At the DFT-r2SCAN level, Al substituting for Fe in L12 FePd3 (Pm-3m) (1 in 8) shows a DOS within ~0.4 eV of EF of 0.688 states/eV per atom, a spin polarization ratio near the Fermi energy of -36.53 %, a total spin magnetic moment of the cell of 30.98 Bohr magnetons and a maximum local spin moment of 3.576 Bohr magnetons.
At the rigid-ion Morse (force field) level, ordered Ge0.5Si0.5O2(001) surface (P21/c, #14) (4.7 Å slab) shows an E_surf of 1.69 J/m^2.
According to PBE0, neutral interstitial Te in ordered ReSe0.5Te1.5 (P-1, #2) (supercell size: 36 atoms) has a calculated largest spacing between adjacent energy levels near the Fermi level of 1.086 eV and a calculated energy of the lowest unoccupied state relative to the highest occupied state of 1.086 eV.
According to DFT-HSE06, RuRhNi2Cu8 (I4/mmm, #139) has a magnetic moment of 0.33 μB per atom.